Formula; System; Method; Remark; Result
amorphous Si3N4 with 4.3 NH2 and 4.3 NH per nm²; "reaction [C5H7O2]* + Ti(NMe2)4 → NMe2* + [C5H7O2]Ti(NMe2)3 (Ti(NMe2)4 = tetrakis(dimethylamido)titanium) at a full inhibitor layer of acetylacetone (enol) (bound by Hacac + NH2* → C5H7O2* + NH3; 3.4 per nm²), less one molecule per cell,, 1.16 nm² cell"; optB88-vdW//r2SCAN+rVV10; "not checked against measurements; from a constrained structure, not a true saddle; its edge-sharing tetrahedra may be unusually reactive; one patch of a glass that a learned potential made; the slab has a lower form"; "ΔE‡ relative to the separated reactants 2.98 eV; activation barrier from the adsorbed state 3.77 eV"
amorphous InGaZnO4 of low density (5.24 g/cm³); "O atom (bonded to 1 In and 2 Ga; 2.94 Å from the defect) at an O vacancy holding one H (charge +1; as H on metal; the missing O was bonded to 2 Ga and 1 Zn; nearest metals Ga at 1.7 Å, Ga at 1.8 Å, Zn at 3.4 Å, Ga at 3.9 Å and In at 3.9 Å)"; r²SCAN; "not checked against measurements; a learned potential made the glass; without the cell's charged background, about 0.2 eV higher per unit of positive charge; with the core hole its sign may differ"; "initial-state oxygen 1s core-electron binding energy minus its mean value in the film without defects 0.19 eV; O 1s binding energy shift in the initial-state approximation, relative to the same atom without the defect 0.24 eV"